DFT results

r2SCAN predicts that monoclinic P21/c Hf0.5Zr0.5O2 with 3.12% cation-site Ca doping and 1.56% of O sites vacant for charge compensation (in-plane cell vectors of the polar phase's (111) plane scaled by 0% biaxial strain, own orientation of lowest energy, one special quasi-random Zr16Hf15CaO63 cell) (remark: not checked against measurements; the monoclinic phase is strongly distorted) has a relative energy (polar Pca2_1 film = 0) of 30.5 meV per formula unit.